ωB97X-D3(BJ) gives the transition state of the gas-phase reaction CoCp2 + C6H5OH → Co(OC6H5)Cp + CpH (doublet path; second reactant: a molecular model of a phenolic hydroxyl; surface modeled: an oxidised carbon mask, or a resist) an incipient H–C bond distance of 1.33 Å and a BO_Mayer(H–C) of the forming bond of 0.53.
ωB97X-D3(BJ) predicts that the transition state of the gas-phase protolysis Ni(EtCp)2 + HI → Ni(EtCp)I + EtCpH (triplet path; EtCpH: 1-ethylcyclopentadiene) has an incipient H–C bond distance of 1.38 Å and a BO_Mayer(H–C) of the forming bond of 0.42.
ωB97X-D3(BJ) gives the transition state of the gas-phase protolysis W(CH3)5Cl + HCl → W(CH3)4Cl2 + CH4 (singlet path) an incipient H–C bond distance of 1.61 Å and a BO_Mayer(H–C) of the forming bond of 0.19.
ωB97X-D3(BJ) predicts that the transition state of the gas-phase protolysis InCp + CH3OH → In(CH3O) + CpH (singlet path) has an incipient H–C bond distance of 1.31 Å and a BO_Mayer(H–C) of the forming bond of 0.58.
ωB97X-D3(BJ) gives the product complex of the gas-phase protolysis TaCp(CO)4 + HCOOH → Ta(HCOO)(CO)4 + CpH (singlet) a H–C distance (bond formed in the reaction) of 1.10 Å and a H–C Mayer BO (bond made in the reaction) of 0.93.
ωB97X-D3(BJ) predicts that the pre-reactive complex for the protonolysis reaction Sn(CH<sub>3</sub>)<sub>2</sub>F<sub>2</sub> + HF → Sn(CH<sub>3</sub>)F<sub>3</sub> + CH<sub>4</sub> in the gas phase (singlet) has a H–C distance (bond formed in the reaction) of 3.40 Å and a H–C Mayer BO (bond made in the reaction) of 0.00.
ωB97X-D3(BJ) gives the transition state of the gas-phase protolysis Ni(CH2CHCH2)Cp + PH3 → Ni(CH2CHCH2)(PH2) + CpH (singlet path) an incipient H–C bond distance of 1.36 Å and a BO_Mayer(H–C) of the forming bond of 0.46.
ωB97X-D3(BJ) gives the product complex of the gas-phase silylation Ir(EtCp)(CO)2 + SiH4 → Ir(SiH3)(CO)2 + EtCpH (singlet; EtCpH: 1-ethylcyclopentadiene) a H–C distance (bond formed in the reaction) of 1.10 Å and a H–C Mayer BO (bond made in the reaction) of 0.95.
ωB97X-D3(BJ) gives the saddle point for the gas-phase Si(CH<sub>3</sub>)<sub>3</sub>(OH) + H<sub>2</sub>O → Si(CH<sub>3</sub>)<sub>2</sub>(OH)<sub>2</sub> + CH<sub>4</sub> protonolysis reaction (singlet path) an incipient H–C bond distance of 1.37 Å and a BO_Mayer(H–C) of the forming bond of 0.43.
ωB97X-D3(BJ) gives the saddle point for the gas-phase Ta(CH<sub>3</sub>)(OH)<sub>2</sub>Cl<sub>2</sub> + H<sub>2</sub>O → Ta(OH)<sub>3</sub>Cl<sub>2</sub> + CH<sub>4</sub> protonolysis reaction (singlet path) an incipient H–C bond distance of 1.42 Å and a BO_Mayer(H–C) of the forming bond of 0.39.
ωB97X-D3(BJ) predicts that the product complex of the gas-phase protolysis RhCp(CO)2 + HBr → RhBr(CO)2 + CpH (singlet) has a H–C distance (bond formed in the reaction) of 1.10 Å and a H–C Mayer BO (bond made in the reaction) of 0.92.
ωB97X-D3(BJ) predicts that the transition state of the gas-phase protolysis Si(CH3)2(N(CH3)2)(OH) + H2O → Si(CH3)(N(CH3)2)(OH)2 + CH4 (singlet path) has an incipient H–C bond distance of 1.37 Å and a BO_Mayer(H–C) of the forming bond of 0.44.
ωB97X-D3(BJ) gives the transition state of the gas-phase protolysis Hf(N(CH3)2)3Cp + CH3OH → Hf(N(CH3)2)3(CH3O) + CpH (singlet path) an incipient H–C bond distance of 1.34 Å and a BO_Mayer(H–C) of the forming bond of 0.54.
ωB97X-D3(BJ) predicts that the transition state of the gas-phase protolysis SiF(CH3)2(N(CH3)2) + HF → SiF2(CH3)(N(CH3)2) + CH4 (singlet path) has an incipient H–C bond distance of 1.32 Å and a BO_Mayer(H–C) of the forming bond of 0.47.
ωB97X-D3(BJ) gives the transition state of the gas-phase protolysis MoCp2Cl2 + HCOOH → Mo(HCOO)CpCl2 + CpH (singlet path) an incipient H–C bond distance of 1.36 Å and a BO_Mayer(H–C) of the forming bond of 0.45.
ωB97X-D3(BJ) gives the product complex of the gas-phase protolysis Rh(EtCp)(chd) + PH3 → Rh(PH2)(chd) + EtCpH (singlet; EtCpH: 1-ethylcyclopentadiene, chd: 1,3-cyclohexadiene) a H–C distance (bond formed in the reaction) of 1.10 Å and a H–C Mayer BO (bond made in the reaction) of 0.94.